According to ωB97M-V//ωB97X-D3(BJ), gaseous Rh(C2H4)2 (name: bis(ethylene)rhodium) (remark: not checked against measurements) has a vertical ionization energy of 7.05 eV and an anion vertical detachment energy of 1.14 eV.

According to ωB97M-V//ωB97X-D3(BJ), gaseous OsF2 (name: osmium difluoride) (remark: not checked against measurements) has a vertical ionization energy of 10.17 eV, an adiabatic ionization energy of 10.03 eV, a vertical electron affinity of 2.36 eV, an adiabatic electron affinity of 2.41 eV and an anion vertical detachment energy of 2.48 eV.

According to ωB97M-V//ωB97X-D3(BJ), gaseous AsOBr (name: bromooxoarsenic) (remark: not checked against measurements) has a vertical ionization energy of 10.59 eV, an adiabatic ionization energy of 10.41 eV, a vertical electron affinity of 1.54 eV, an adiabatic electron affinity of 1.83 eV and an anion vertical detachment energy of 2.07 eV.

According to B2GP-PLYP-D3(BJ)//ωB97X-D3(BJ), gaseous Si(NMe2)3(NEtMe) (name: tris(dimethylamino)(ethylmethylamino)silane) (remark: not checked against measurements) has a vertical ionization energy of 7.38 eV and an adiabatic ionization energy of 7.21 eV.

According to CCSD(T)//ωB97X-D3(BJ), gaseous Ta(OH)4 (name: tetrahydroxotantalum) (remark: not checked against measurements) has a vertical ionization energy of 6.81 eV, an adiabatic ionization energy of 5.19 eV, an adiabatic electron affinity of 0.93 eV and an anion vertical detachment energy of 1.46 eV.

According to B2GP-PLYP-D3(BJ)//ωB97X-D3(BJ), gaseous GeH2(PH3) (name: dihydrido(phosphine)germanium) (remark: not checked against measurements) has a vertical ionization energy of 8.23 eV, an adiabatic ionization energy of 7.51 eV, an adiabatic electron affinity (the anion is in loosely held pieces) of 0.28 eV and an anion vertical detachment energy (the anion is in loosely held pieces) of 1.11 eV.

At the B2GP-PLYP-D3(BJ)//ωB97X-D3(BJ) level, gaseous W(vinyl)F5 (name: pentafluoro(vinyl)tungsten) (remark: not checked against measurements) shows a vertical ionization energy of 11.03 eV, an adiabatic ionization energy (the cation is rearranged) of 9.50 eV, a vertical electron affinity of 2.41 eV, an adiabatic electron affinity of 2.90 eV and an anion vertical detachment energy of 3.25 eV.

At the PBE0-D3(BJ)//ωB97X-D3(BJ) level, gaseous HfF4(NHMe2) (name: (dimethylamine)tetrafluorohafnium) (remark: not checked against measurements) shows a vertical ionization energy of 11.07 eV and an adiabatic ionization energy (the cation is in loosely held pieces) of 8.77 eV.